DFT results

formula	system	theory	remark	result
amorphous In-Ga-O with In:Ga = 1:5	Ga atom (bonded to 4 O; 3.52 Å from the defect) at an O vacancy with two H 3.9 and 4.1 Å away (charge 0; as two H on metals; the missing O was bonded to 3 Ga; the metals nearest to the vacant site are Ga at 2.1 Å, Ga at 2.1 Å, Ga at 2.8 Å, Ga at 2.9 Å and Ga at 2.9 Å)	DFT (r2SCAN)	such values missed their lab check; a learned potential made the glass; includes a lasting rearrangement of the glass	nuclear quadrupole coupling constant C_Q of ⁷¹Ga 17.9 MHz; quadrupolar asymmetry 0.72
amorphous Ga-Zn oxide (Ga:Zn = 5:1)	Ga atom (bonded to 4 O; 3.59 Å from the defect) at interstitial H (charge -1; as H on metal; nearest metals Ga at 1.6 Å, Ga at 2.3 Å, Ga at 2.6 Å, Ga at 3.0 Å and Ga at 3.2 Å)	DFT (r2SCAN)	such values missed their lab check; a learned potential made the glass; usually not the lowest form at this charge	nuclear quadrupole coupling constant C_Q of ⁷¹Ga -33.7 MHz; quadrupolar asymmetry 0.19
amorphous Ga-Zn oxide (Ga:Zn = 1:1)	Ga atom (bonded to 5 O; to 4 O without the defect; 3.38 Å from the defect) at an O vacancy with one H 2.2 Å away (charge -1; as H on metal; the missing O was bonded to 1 Ga and 3 Zn; the metals nearest to the vacant site are Zn at 1.5 Å, Zn at 1.9 Å, Zn at 2.1 Å, Ga at 2.3 Å and Ga at 3.4 Å)	DFT (r2SCAN)	such values missed their lab check; a learned potential made the glass; the structure isn't a minimum in HSE06; metals trap two of the electrons	nuclear quadrupole coupling constant C_Q of ⁷¹Ga -16.1 MHz; quadrupolar asymmetry 0.74
amorphous In-Ga-Zn-O (In:Ga:Zn = 1:4:1)	Ga atom (bonded to 4 O; 3.61 Å from the defect) at an O vacancy (charge +2; the missing O was bonded to 1 In and 2 Ga; nearest metals Ga at 2.1 Å, In at 2.1 Å, Ga at 2.6 Å, Ga at 3.0 Å and In at 3.5 Å)	LAK on r2SCAN geometries	such values missed their lab check; a learned potential made the glass	nuclear quadrupole coupling constant C_Q of ⁷¹Ga 17.3 MHz
amorphous In-Ga-O with In:Ga = 2:1	Ga atom (bonded to 5 O; 3.49 Å from the defect) at an O vacancy holding one H (charge +1; as H on metal; the missing O was bonded to 2 In and 1 Ga; nearest metals Ga at 1.9 Å, In at 2.3 Å, In at 2.6 Å, In at 3.2 Å and In at 3.4 Å)	DFT (r2SCAN)	such values missed their lab check; a learned potential made the glass	nuclear quadrupole coupling constant C_Q of ⁷¹Ga -9.7 MHz; quadrupolar asymmetry 0.62
a-Ga2O3	Ga atom (bonded to 4 O; 3.32 Å from the defect) at an O vacancy holding one H (charge -1; as H on metal; the missing O was bonded to 3 Ga; nearest metals Ga at 1.9 Å, Ga at 1.9 Å, Ga at 2.0 Å, Ga at 2.6 Å and Ga at 3.2 Å)	DFT (r2SCAN)	such values missed their lab check; a learned potential made the glass; metals trap two of the electrons	nuclear quadrupole coupling constant C_Q of ⁷¹Ga -26.4 MHz; quadrupolar asymmetry 0.62
amorphous In-Ga-Zn-O (In:Ga:Zn = 2:3:1)	Ga atom (bonded to 4 O; 2.58 Å from the defect) at an O vacancy (charge +2; the missing O was bonded to 1 In and 2 Ga; nearest metals In at 1.9 Å, Ga at 2.5 Å, Ga at 2.6 Å, Ga at 3.0 Å and Ga at 3.3 Å)	HSE06 on r2SCAN geometries	such values missed their lab check; a learned potential made the glass	nuclear quadrupole coupling constant C_Q of ⁷¹Ga 14.3 MHz
amorphous In-Ga-O with In:Ga = 1:2	Ga atom (bonded to 4 O; 3.85 Å from the defect) at interstitial H (charge -1; as H on metal; nearest metals Ga at 1.7 Å, Ga at 1.9 Å, In at 3.3 Å, Ga at 3.4 Å and Ga at 3.4 Å)	HSE06 on r2SCAN geometries	such values missed their lab check; a learned potential made the glass; usually not the lowest form at this charge	nuclear quadrupole coupling constant C_Q of ⁷¹Ga 23.8 MHz
amorphous In-Ga-Zn-O (In:Ga:Zn = 2:1:3)	Ga atom (bonded to 5 O; 3.77 Å from the defect) at interstitial H (charge -1; as a hydroxyl; nearest metals Zn at 2.5 Å, Zn at 2.5 Å, In at 2.7 Å, Ga at 2.7 Å and Zn at 3.2 Å)	HSE06 on r2SCAN geometries	such values missed their lab check; a learned potential made the glass; it may ionize in a larger cell; metals trap two of the electrons, and in HSE06 such forms are almost never as stable as charge +1	nuclear quadrupole coupling constant C_Q of ⁷¹Ga 6.6 MHz
amorphous Ga-Zn-O with Ga:Zn = 2:1	Ga atom (bonded to 4 O; 3.17 Å from the defect) at an O vacancy holding one H (charge -1; as H on metal; the missing O was bonded to 2 Ga and 1 Zn; nearest metals Zn at 1.8 Å, Ga at 1.8 Å, Ga at 2.4 Å, Ga at 3.0 Å and Ga at 3.2 Å)	LAK on r2SCAN geometries	such values missed their lab check; a learned potential made the glass; it may ionize in a larger cell; metals trap two of the electrons	nuclear quadrupole coupling constant C_Q of ⁷¹Ga 15.3 MHz
amorphous Ga-Zn-O with Ga:Zn = 1:5	Ga atom (bonded to 4 O; 3.58 Å from the defect) at an O vacancy holding one H (charge -1; as H on metal; the missing O was bonded to 4 Zn; nearest metals Zn at 1.6 Å, Zn at 1.7 Å, Zn at 1.7 Å, Zn at 2.2 Å and Zn at 3.5 Å)	LAK on r2SCAN geometries	such values missed their lab check; a learned potential made the glass; metals trap two of the electrons, and in HSE06 such forms are almost never as stable as charge +1	nuclear quadrupole coupling constant C_Q of ⁷¹Ga 11.1 MHz
amorphous In-Ga-Zn-O (In:Ga:Zn = 3:1:1)	Ga atom (bonded to 5 O; 3.29 Å from the defect) at interstitial H (charge -1; as H on metal; nearest metals In at 1.9 Å, In at 1.9 Å, Ga at 3.2 Å, Ga at 3.3 Å and Ga at 3.3 Å)	HSE06 on r2SCAN geometries	such values missed their lab check; a learned potential made the glass; usually not the lowest form at this charge	nuclear quadrupole coupling constant C_Q of ⁷¹Ga -20.7 MHz
amorphous In-Ga oxide (In:Ga = 3:1)	Ga atom (bonded to 4 O; 3.96 Å from the defect) at interstitial H (charge +1; as a hydroxyl; nearest metals Ga at 2.2 Å, In at 2.6 Å, In at 2.6 Å, In at 2.7 Å and In at 2.7 Å)	LAK on r2SCAN geometries	such values missed their lab check; a learned potential made the glass	nuclear quadrupole coupling constant C_Q of ⁷¹Ga -14.4 MHz
amorphous In-Ga-Zn-O (In:Ga:Zn = 3:2:1)	Ga atom (neighbours O at 1.83, 1.89, 1.95 and 2.08 Å; H at 1.79 Å; nearest metal In at 3.06 Å; 1.79 Å from the defect) at an O vacancy holding one H (charge +1; as H on metal; the missing O was bonded to 1 In, 1 Ga and 1 Zn; nearest metals Ga at 1.8 Å, In at 2.1 Å, Zn at 2.3 Å, Ga at 3.1 Å and In at 3.7 Å)	LAK on r2SCAN geometries	such values missed their lab check; a learned potential made the glass	nuclear quadrupole coupling constant C_Q of ⁷¹Ga -9.1 MHz; quadrupolar asymmetry 0.86
amorphous In-Ga-Zn oxide (In:Ga:Zn = 1:2:1)	Ga atom (bonded to 4 O; 3.71 Å from the defect) at an O vacancy holding one H (charge -1; as H on metal; the missing O was bonded to 1 In, 1 Ga and 1 Zn; nearest metals Ga at 1.8 Å, Zn at 2.1 Å, In at 2.6 Å, Zn at 3.0 Å and Ga at 3.2 Å)	HSE06 on r2SCAN geometries	such values missed their lab check; a learned potential made the glass; it may ionize in a larger cell; metals trap two of the electrons, and in HSE06 such forms are almost never as stable as charge +1; the sign means little, as η is near 1	nuclear quadrupole coupling constant C_Q of ⁷¹Ga -17.7 MHz
amorphous In-Ga-O with In:Ga = 1:1	Ga atom (bonded to 4 O; to 5 O without the defect; 2.96 Å from the defect) at an O vacancy holding two H (charge +2; as one H on metal and a hydroxyl; the missing O was bonded to 2 In and 2 Ga; nearest metals Ga at 2.0 Å, In at 2.3 Å, Ga at 2.3 Å, In at 3.0 Å and In at 3.3 Å)	LAK on r2SCAN geometries	such values missed their lab check; a learned potential made the glass; the sign means little, as η is near 1	nuclear quadrupole coupling constant C_Q of ⁷¹Ga 30.6 MHz
amorphous InGaZnO4 of low density (5.53 g/cm³)	Ga atom (bonded to 4 O; 3.51 Å from the defect) at an O vacancy with one H 2.5 Å away (charge -1; as H on metal; the missing O was bonded to 4 In; the metals nearest to the vacant site are In at 1.9 Å, In at 2.0 Å, In at 2.5 Å, In at 2.7 Å and Ga at 3.6 Å)	DFT (r2SCAN)	such values missed their lab check; a learned potential made the glass; metals trap two of the electrons, and in HSE06 such forms are almost never as stable as charge +1; includes a lasting rearrangement of the glass	nuclear quadrupole coupling constant C_Q of ⁷¹Ga -12.0 MHz; quadrupolar asymmetry 0.59
amorphous In-Ga-Zn oxide (In:Ga:Zn = 3:1:2)	Ga atom (bonded to 5 O; 2.95 Å from the defect) at interstitial H (charge +1; as a hydroxyl; nearest metals Zn at 2.5 Å, In at 2.5 Å, In at 2.8 Å, In at 2.9 Å and Ga at 2.9 Å)	HSE06 on r2SCAN geometries	such values missed their lab check; a learned potential made the glass	nuclear quadrupole coupling constant C_Q of ⁷¹Ga -8.5 MHz
amorphous In-Ga-Zn-O (In:Ga:Zn = 2:1:2)	Ga atom (bonded to 4 O; 3.05 Å from the defect) at an O vacancy holding two H (charge 0; as two H on metals; the missing O was bonded to 2 In and 1 Zn; nearest metals Zn at 2.0 Å, In at 2.1 Å, Zn at 2.9 Å, In at 3.1 Å and Zn at 3.4 Å)	HSE06 on r2SCAN geometries	such values missed their lab check; a learned potential made the glass; includes a lasting rearrangement of the glass	nuclear quadrupole coupling constant C_Q of ⁷¹Ga 11.8 MHz